First-principles data

According to r2SCAN meta-GGA, In2AuLa in I4/mmm, No. 139 has a V_zz(La) of 0.78 ×10²¹ V/m², a lanthanum electric field gradient (EFG) asymmetry parameter of 0.00, a La quadrupolar coupling constant C_Q (absolute value) of 3.86 MHz and a highest-frequency La NQR line of 0.828 MHz. At the r2SCAN meta-GGA level, the Mössbauer signal from 197Au nuclei in Au2ZrMg in Fm-3m, No. 225 shows a quadrupolar splitting for Au of 0.00 mm/s. According to r2SCAN meta-GGA, ZnYAsO in P4/nmm, No. 129 has a number of electrons in occupied 4d states per Y atom of 1.4, an occupied Y 4d band center relative to the valence band maximum of -4.55 eV, a number of electrons in occupied 3d states per Zn atom of 10, an occupied Zn 3d band center relative to the valence band maximum of -7.53 eV, a number of electrons in occupied 4s states per As atom of 1.7 and an occupied As 4s band center relative to the valence band maximum of -10.87 eV. According to r2SCAN meta-GGA, ZrCu2TeS2 in C2/m, No. 12 has a G-modulus of 14.6 GPa, a Young modulus of 38.7 GPa, a Poisson's ratio of 0.33, a ρ of 5.36 g/cm³, a modulus of hydrostatic compression of 28.0 GPa and a universal elastic anisotropy index of 12. According to r2SCAN meta-GGA, Zn4ScLa in P6/mmm, No. 191 has an enthalpy of formation of -0.42 eV atom⁻¹. At the r2SCAN meta-GGA level, TaNi12Ge3 in P4/mmm shows an enthalpy of formation of -0.27 eV atom⁻¹. At the r2SCAN+rVV10 shifted to the HSE06 gap level, C10H6N4O4S2 in P21/c, No. 14 shows a refractive index n (λ → ∞) of 2.14, an optical permittivity ε_opt of 4.56, a real refractive index (589 nm) of 2.89, a long-wavelength refractive-index anisotropy of 0.480, an optical birefringence at 589 nm of 1.683 and an E_onset (direct absorption, α = 1/μm) of 2.10 eV. According to r2SCAN meta-GGA, NbHfSb in Pmmn, No. 59 has a ρλ product along the least favorable axis of 43.7 ×10⁻¹⁶ Ω m².